DFT results

tetragonal (P42/nmc) Hf0.5Zr0.5O2 with Lu on 6.25% of the cation sites and compensating vacancies on 1.56% of the O sites, clamped to the polar phase's (111) plane at +2% biaxial strain, in its own lowest orientation, one quasi-random Hf15Zr15Lu2O63 cell | r2SCAN+rVV10 (remark: the tetragonal cell is distorted, and is tetragonal only on average) | ECN(Lu): 6.9 | mean interatomic distance from Lu to its bonded neighbors: 2.277 Å | ECN(Hf): 6.4 | mean interatomic distance from Hf to its bonded neighbors: 2.126 Å | ECN(Zr): 6.7 | mean interatomic distance from Zr to its bonded neighbors: 2.158 Å
lutetium and tantalum co-doped tetragonal-phase HfO2 (P42/nmc), at 12.5% and 12.5% of cation sites, respectively, fully relaxed Hf24Lu4Ta4O64 supercell, one special quasi-random structure | r2SCAN+rVV10 | ECN(Lu): 7.6 | mean interatomic distance from Lu to its bonded neighbors: 2.276 Å | ECN(Hf): 6.7 | mean interatomic distance from Hf to its bonded neighbors: 2.140 Å | ECN(Ta): 5.0 | mean interatomic distance from Ta to its bonded neighbors: 1.957 Å
antipolar o-HfO2 (Pbca) with 12.5% Lu cation substitution compensated by 3.12% vacancies on the O sublattice, fully relaxed Hf28Lu4O62 supercell, one special quasi-random structure | r2SCAN+rVV10 | ECN(Lu): 6.6 | mean interatomic distance from Lu to its bonded neighbors: 2.242 Å | ECN(Hf): 6.6 | mean interatomic distance from Hf to its bonded neighbors: 2.125 Å | ECN(O): 3.4 | mean interatomic distance from O to its bonded neighbors: 2.134 Å
perovskite phase of LaLuO3, fully relaxed, space group Pnma | r2SCAN+rVV10 (remark: not checked against measurements) | effective co-ordination number of lutetium: 6 | Δr_max(Lu) from the ideal site: 0.00 Å | Δr_max(O) from the ideal site: 0.73 Å